Computed values

| crystal | symmetry | system | theory | remark | result |
|---|---|---|---|---|---|
| the reaction AlH(N(CH3)2)2* → Al(N(CH3)2)2* + H* on Al/Cu-terminated θ-CuAl2(101) | - | - | harmonic transition-state theory on optB88-vdW//rev-vdW-DF2 | the same calculation in rev-vdW-DF2 missed its lab check on barriers | 200 °C forward rate constant, log10(k/s⁻¹) 7.6; 300 °C forward rate constant, log10(k/s⁻¹) 8.9; 400 °C forward rate constant, log10(k/s⁻¹) 9.8; log10 of the reverse rate constant in s⁻¹ at 300 °C, per site at unit coverages 11.2; log10 of the reactive sticking coefficient at 300 °C 0.0 |
| a Ga vacancy near the interface of SiO2 on the polar faces of Al0.25Ga0.75N | - | 5.8 Å into the Al0.25Ga0.75N from interface 1, the metal face, (0001), of Al0.25Ga0.75N against SiO2, at a site bonded to 4 N | HSE | one site in one model; the defect moves or rebonds away from this site; includes a wider rearrangement of the stack; not converged with the cell's size; an unsure charge correction; this method missed its lab check | disproportionation energy U_eff for 2 D^q → D^(q+1) + D^(q−1), q = +3 0.97 eV |
| monoclinic gallium sesquioxide | - | complex formed by iron substituting for gallium and sulfur substituting for oxygen, charge +2, spin 5/2, on the O site with 3 Ga at a mean 1.91 Å and the Ga site with 6 O at a mean 2.00 Å, about C1 symmetry, nucleus: S with 1 O at 1.67 Å, 2 Ga at 2.25 to 2.37 Å and 1 Fe at 2.63 Å, part of the defect, 2.63 Å from the atom with the most spin | HSE | - | C_Q(³³S) -55.0 MHz; η_EFG 0.23; net unpaired spin inside the atomic Voronoi polyhedron 0.051 electrons; net s-electron spin within the atom's projector augmented-wave sphere 0.012 electrons; integrated p spin density inside the atomic PAW sphere 0.032 electrons; integrated d spin density inside the atomic PAW sphere -0.001 electrons |
| the reaction Rh(EtCp)(chd)* → Rh(cyclo[C(CHCH3)CHCHCHCH])(chd)* + H* on Rh(111) precovered with 5.7 NH per nm² | - | 1.57 nm² cell, chd: 1,3-cyclohexadiene | RPBE//rev-vdW-DF2 | the barrier may be too high, as the path starts above the reactants' lowest state; it binds differently on the clean surface | difference in gas-referenced transition-state energy between the covered and clean surfaces (covered − clean) 1.52 eV |
| amorphous In-Zn mixed oxide with a molar In-to-Zn ratio of 2:1 | - | O atom (of those within 4 Å) whose 1s level changes most at an O vacancy holding one H (charge -1; with two electrons trapped on metals) | LAK ΔSCF on r2SCAN geometries | not checked against measurements; a learned potential made the glass; without the cell's charged background, about 0.2 eV higher per unit of positive charge; most sites may ionize in a larger cell; some sites aren't minima in HSE06; some sites include a lasting rearrangement of the glass; most sites are probably less stable than at charge +1 | average O 1s chemical shift for oxygen bonded to 4 In (5 sites, relative to the mean oxygen binding energy in the defect-free film) -0.01 eV |
| diamond cubic elemental silicon | Fd-3m | complex formed by a substitutional gold impurity and a substitutional bismuth impurity, energetically preferred configuration in each charge state | r²SCAN | the spin is unsure | transition level ε(0/1−) measured from the VBM 0.53 eV; pressure coefficient of the energy separation from the VBM up to the (0/-1) level 2 meV/GPa; rate of change with pressure of E_C − E_T for the (0/-1) level -20 meV/GPa |
| silicon vacancy close to the Si(001)/HfO2 interface | - | at a depth of 1.7 Å in the Si from interface 1, between its upper (001) surface and HfO2, site bound to 4 Si | HSE | one site in one model; one charge is only metastable; the defect moves or rebonds away from this site; includes a wider rearrangement of the stack; the carrier is trapped on other atoms nearby; not converged with the cell's size; this method missed its lab check; includes rebonding | mass-weighted displacement ΔQ between charge states 0 and -2 22.9 amu^½ Å |
| amorphous In-Ga-Zn oxide (In:Ga:Zn = 1:4:1) | - | O atom (bonded to 1 In and 2 Ga at 1.85 to 2.10 Å), defect-free, quenched sample 5 | LAK on r2SCAN geometries | such values missed their lab check; a learned potential made the glass | NQCC C_Q for ¹⁷O 5.48 MHz |
| GaN:Bi (P6₃mc) with [Bi] = 6.1×10²⁰ cm⁻³ (1.39% of N sites) | - | without spin-orbit coupling, periodic arrangement of neutral dopant atoms, undoped bulk r2SCAN cell dimensions | LAK on r2SCAN geometries | not checked against measurements | electron–dopant scattering potential (rms matrix element × cell volume) for states 0.40 Å⁻¹ apart and 0.65 eV from the band edge 64 eV Å³ |
| zircon-type hafnium(IV) silicate | - | complex formed by nitrogen substituting for oxygen and nitrogen substituting for oxygen, charge +1, spin 1/2, about C1 symmetry, nucleus: Hf with 7 O at 2.09 to 2.28 Å and 1 N at 2.39 Å, 3.27 Å from the atom with the most spin | r2SCAN on HSE06 geometries | a lower, rearranged state exists | net unpaired spin inside the atomic Voronoi polyhedron 0.028 electrons |
| amorphous In-Ga oxide (In:Ga = 3:1) | - | In atom (bonded to 5 O; 3.93 Å from the defect) at interstitial H (charge -1; as a hydroxyl; nearest metals In at 2.5 Å, In at 2.6 Å, In at 2.8 Å, In at 3.0 Å and In at 3.3 Å) | r²SCAN | not checked against measurements; a learned potential made the glass; it may ionize in a larger cell; metals trap two of the electrons, and in HSE06 such forms are almost never as stable as charge +1; without the cell's charged background, about 0.2 eV higher per unit of positive charge; with the core hole its sign may differ | initial-state ΔBE(In 1s) vs. the In mean in the defect-free film -0.10 eV; In 1s binding energy shift in the initial-state approximation, relative to the same atom without the defect -0.07 eV |
| an SnS-type monolayer of SnGeSeTe (Ge and Te above, Sn and Se below) | - | in a form that is relaxed from a start with the two planes slid opposite ways, and the metals close together between the chalcogens, on the polar form's lattice | DFT-LDA | not checked against measurements | energy relative to the polar phase 233.82 meV per 4-atom cell |
| diffusion of Sn along the Rh(111)–α-quartz SiO2(0001) coincidence boundary, SiO2 being O-terminated | - | coincidence-site match of 13:4 surface cells, θ = 13.9°, SiO2 strain -1.5%, -1.5% | RPBE | the same calculation in r2SCAN missed its lab check; an idealized interface; metastable, as the host can rebuild around the defect | energy of interstitial or interstitialcy Sn above the most favourable Sn configuration there 0.87 eV |
| c-diindium trioxide | - | iridium substituting for indium, 6-coordinate In site, mean In–O bond length 2.18 Å, spin-only moments 2 μB (charge +2) and 1 μB (charge +1) | DD-r2SCAN | such barriers missed their lab check, and real ones can be far lower | Marcus barrier for electron capture in charge state +2 0.39 eV |
| pristine Ru(0001) slab | - | band of the antisymmetric C-H stretch of CH2 bonded to C and three Ru (one mode per cell) at the reacting site before the step ZnEt* → Zn* + Et* (earlier: ZnEt2 dissociates at its bond to Et), 1.0 nm² supercell | rev-vdW-DF2 | such values missed their lab check in r2SCAN+rVV10 | harmonic frequency 2323 1/cm |
| Co on the Sc site at the coincidence interface between Al3Sc(111) and O-terminated α-quartz SiO2(0001) | - | Sc-site substitutional solute 3.1 Å off the interface plane, 1 solute per 0.87 nm², 3:4 surface-cell ratio, 30° in-plane rotation, SiO2 under 1.7% and 1.7% strain | r²SCAN | not checked against measurements; an idealized interface, with no sites tried inside the SiO2; the partner has distorted; a lower structure may exist | bulk-to-segregation-site energy difference for the solute, substitutional in bulk Al3Sc as reference (negative = exothermic segregation) -0.46 eV |